DFT results

1. ordered Hf0.5Zr1.5TaN3 in C2, monoclinic: PET-OMAD-S (machine-learned potential) (remark: doubtful: the cell and its end members may not have kept one structure) energy of mixing from Hf2TaN3 and Zr2TaN3 in the Immm structure -3.613 meV/atom
2. Hf3ZrTa2N6 in C2: GGA-PBEsol (remark: doubtful: the cell and its end members may not have kept one structure) energy of mixing from Hf2TaN3 and Zr2TaN3 in the Immm structure -1.953 meV/atom